Calculated properties

According to r2SCAN+SOC, Pt$_9$Mo in P$\bar{6}$m2, hexagonal (remark: doubtful: it includes the strain energy of another functional's geometry) has a formation energy of 0.0 eV/atom.